| crystal | symmetry | measured | functional | result |
|---|---|---|---|---|
| PtGeTe | P213 | - | r²SCAN+rVV10 | D$_{calc}$ 10.64 g/cc; ΔE vs. competing phases 24 meV atom⁻¹; atomisation energy per atom 4.71 eV atom⁻¹ |
| Ge2SiSe6 | C2/c | - | r²SCAN+rVV10 | magnetization M 0.00 μB per atom |
| chromium(III) telluride (Cr$_2$Te$_3$) | #163 | density 7 g/cm³ | r²SCAN | D$_{calc}$ 6.28 g/cc; ΔE vs. competing phases -8 meV atom⁻¹; atomisation energy per atom 3.22 eV atom⁻¹; N(E$_F$) 0.23 per eV per atom |
| BaHfN$_2$ | #129 | - | HSE06 | κ$_{lat}$ (a axis, 300 K, HSE06 BTE) 7.16 W/(m·K); κ$_{ph}$,b (300 K, HSE06 BTE) 7.16 W/(m·K); κ$_L$,c (300 K, BTE, HSE06) 3.83 W/(m·K); Λ$_{50}$ at 300 K (phonon BTE, HSE06) 12.3 nm; average isotopically pure lattice thermal conductivity at 300 K (BTE, HSE06) 6.07 W/(m·K); proportion of heat-carrying phonon scattering due to 4-phonon interactions at 300 K (Peierls-Boltzmann equation, HSE06 hybrid functional) 12.5 % |